Calculated properties

## SrPbFeTaO₆ in No. 216
PET-OMat-S (machine-learned potential) results
remark: not the ground state
bulk elastic modulus: 176 GPa

## Cr5Mn in Cmmm
DFT-PBEsol results
remark: doubtful: the cells may be in different spin or electronic states, so their differences needn't come from the stated change
maximum phonon frequency at Γ (simulation cell): 350.5 cm^-1

## SnSi4C5 in I-4
PET-OMAD-S+D3(BJ) (machine-learned potential) results
V/N: 11.1 Å^3/atom

## V5Mo in P4/mmm
DFT-PBEsol results
computed E_g: 0.00 eV